Simulation summary

- TiSiAs (P4/nmm), spin-orbit: if heavy: DFT (r2SCAN) r2SCAN electron-phonon resistivity at room temperature in the lowest-resistivity direction, including any SOC correction 16.43 μΩ-cm, resistivity along the most resistive direction divided by that along the least resistive (r²SCAN, any spin-orbit correction included) 4.65, Ziman resistivity ρ$_e$-ph at T = 77 K (r²SCAN plus SOC correction, if any) 2.58 μΩ-cm, phonon-limited TCR at room temperature (r2SCAN, including any SOC correction) 0.389 % per K, Drude momentum relaxation time of electrons at room temperature in r2SCAN, with any spin-orbit coupling correction included 10.1 fs, r2SCAN plasma energy including any spin-orbit correction 4.66 eV
- LiTi$_3$N$_4$ (Pm$\bar{3}$m, no. 221), spin-orbit: if heavy: DFT (r2SCAN) r2SCAN electron-phonon resistivity at room temperature in the lowest-resistivity direction, including any SOC correction 23.76 μΩ-cm, resistivity along the most resistive direction divided by that along the least resistive (r²SCAN, any spin-orbit correction included) 1.00, Ziman resistivity ρ$_e$-ph at T = 77 K (r²SCAN plus SOC correction, if any) 1.33 μΩ-cm, phonon-limited temperature coefficient of resistivity α (300 K) 0.491 % per K, Drude momentum relaxation time of electrons at room temperature in r2SCAN, with any spin-orbit coupling correction included 9.0 fs, r2SCAN plasma energy including any spin-orbit correction 4.79 eV
- Cr$_3$Tc$_2$C$_4$ (R3m, no. 160), spin-orbit: if heavy: DFT (r2SCAN) r2SCAN electron-phonon resistivity at room temperature in the lowest-resistivity direction, including any SOC correction 22.77 μΩ-cm, resistivity along the most resistive direction divided by that along the least resistive (r²SCAN, any spin-orbit correction included) 1.09, Ziman resistivity ρ$_e$-ph at T = 77 K (r²SCAN plus SOC correction, if any) 1.36 μΩ-cm, phonon-limited temperature coefficient of resistivity α (300 K) 0.479 % per K, Drude momentum relaxation time of electrons at room temperature in r2SCAN, with any spin-orbit coupling correction included 13.9 fs, r2SCAN plasma energy including any spin-orbit correction 3.88 eV
- Rh$_2$P (Fm$\bar{3}$m, no. 225), spin-orbit: if heavy: DFT (r2SCAN) r2SCAN electron-phonon resistivity at room temperature in the lowest-resistivity direction, including any SOC correction 3.92 μΩ-cm, resistivity along the most resistive direction divided by that along the least resistive (r²SCAN, any spin-orbit correction included) 1.00, Ziman resistivity ρ$_e$-ph at T = 77 K (r²SCAN plus SOC correction, if any) 0.51 μΩ-cm, phonon-limited TCR at room temperature (r2SCAN, including any SOC correction) 0.383 % per K, Drude momentum relaxation time of electrons at room temperature in r2SCAN, with any spin-orbit coupling correction included 26.6 fs, r2SCAN plasma energy including any spin-orbit correction 6.85 eV
- Y3GeSe2 (Immm), spin-orbit: if heavy: DFT (r2SCAN) r2SCAN electron-phonon resistivity at room temperature in the lowest-resistivity direction, including any SOC correction 17.90 μΩ-cm, resistivity along the most resistive direction divided by that along the least resistive (r²SCAN, any spin-orbit correction included) 1.23, Ziman resistivity ρ$_e$-ph at T = 77 K (r²SCAN plus SOC correction, if any) 3.00 μΩ-cm, phonon-limited TCR at room temperature (r2SCAN, including any SOC correction) 0.362 % per K, electron momentum relaxation time at room temperature (Drude model) 15.0 fs, unscreened plasma frequency ω$_p$ from the r²SCAN functional 4.04 eV
- NaYB$_8$ (Cmmm, no. 65), spin-orbit: if heavy: DFT (r2SCAN) r2SCAN electron-phonon resistivity at room temperature in the lowest-resistivity direction, including any SOC correction 18.97 μΩ-cm, resistivity along the most resistive direction divided by that along the least resistive (r²SCAN, any spin-orbit correction included) 2.10, Ziman resistivity ρ$_e$-ph at T = 77 K (r²SCAN plus SOC correction, if any) 2.63 μΩ-cm, phonon-limited temperature coefficient of resistivity α (300 K) 0.490 % per K, Drude momentum relaxation time of electrons at room temperature in r2SCAN, with any spin-orbit coupling correction included 20.7 fs, r2SCAN plasma energy including any spin-orbit correction 2.87 eV
- Ti$_2$GaC (R$\bar{3}$m, no. 166), spin-orbit: if heavy: DFT (r2SCAN) r2SCAN electron-phonon resistivity at room temperature in the lowest-resistivity direction, including any SOC correction 11.73 μΩ-cm, resistivity along the most resistive direction divided by that along the least resistive (r²SCAN, any spin-orbit correction included) 3.54, Ziman resistivity ρ$_e$-ph at T = 77 K (r²SCAN plus SOC correction, if any) 1.82 μΩ-cm, phonon-limited TCR at room temperature (r2SCAN, including any SOC correction) 0.413 % per K, Drude momentum relaxation time of electrons at room temperature in r2SCAN, with any spin-orbit coupling correction included 19.4 fs, r2SCAN plasma energy including any spin-orbit correction 4.05 eV
- SiB$_4$As$_3$ (I$\bar{4}$2m, no. 121), spin-orbit: if heavy: DFT (r2SCAN) r2SCAN electron-phonon resistivity at room temperature in the lowest-resistivity direction, including any SOC correction 12.32 μΩ-cm, resistivity along the most resistive direction divided by that along the least resistive (r²SCAN, any spin-orbit correction included) 1.01, phonon-limited electrical resistivity at 77 K from the Ziman formula 0.73 μΩ-cm, phonon-limited TCR at room temperature (r2SCAN, including any SOC correction) 0.567 % per K, Drude momentum relaxation time of electrons at room temperature in r2SCAN, with any spin-orbit coupling correction included 16.0 fs, r2SCAN plasma energy including any spin-orbit correction 4.97 eV
- Sc$_3$P$_2$S (P$\bar{3}$m1, no. 164), spin-orbit: if heavy: DFT (r2SCAN) r2SCAN electron-phonon resistivity at room temperature in the lowest-resistivity direction, including any SOC correction 13.15 μΩ-cm, resistivity along the most resistive direction divided by that along the least resistive (r²SCAN, any spin-orbit correction included) 1.56, Ziman resistivity ρ$_e$-ph at T = 77 K (r²SCAN plus SOC correction, if any) 1.21 μΩ-cm, phonon-limited TCR at room temperature (r2SCAN, including any SOC correction) 0.407 % per K, Drude momentum relaxation time of electrons at room temperature in r2SCAN, with any spin-orbit coupling correction included 19.7 fs, unscreened plasma frequency ω$_p$ from the r²SCAN functional 4.07 eV
- TiVC$_2$ (R$\bar{3}$m, no. 166), spin-orbit: if heavy: DFT (r2SCAN) r2SCAN electron-phonon resistivity at room temperature in the lowest-resistivity direction, including any SOC correction 25.00 μΩ-cm, resistivity along the most resistive direction divided by that along the least resistive (r²SCAN, any spin-orbit correction included) 1.17, Ziman resistivity ρ$_e$-ph at T = 77 K (r²SCAN plus SOC correction, if any) 1.88 μΩ-cm, phonon-limited temperature coefficient of resistivity α (300 K) 0.464 % per K, Drude momentum relaxation time of electrons at room temperature in r2SCAN, with any spin-orbit coupling correction included 7.5 fs, r2SCAN plasma energy including any spin-orbit correction 4.84 eV
- Sc3CoC4 (Immm), spin-orbit: if heavy: DFT (r2SCAN) r2SCAN electron-phonon resistivity at room temperature in the lowest-resistivity direction, including any SOC correction 24.70 μΩ-cm, resistivity along the most resistive direction divided by that along the least resistive (r²SCAN, any spin-orbit correction included) 7.63, Ziman resistivity ρ$_e$-ph at T = 77 K (r²SCAN plus SOC correction, if any) 3.16 μΩ-cm, phonon-limited TCR at room temperature (r2SCAN, including any SOC correction) 0.454 % per K, Drude momentum relaxation time of electrons at room temperature in r2SCAN, with any spin-orbit coupling correction included 11.8 fs, r2SCAN plasma energy including any spin-orbit correction 3.18 eV
- Sc$_3$TiB$_8$ (Fmmm, no. 69): DFT (r2SCAN) r2SCAN electron-phonon resistivity at room temperature in the lowest-resistivity direction, including any SOC correction 9.22 μΩ-cm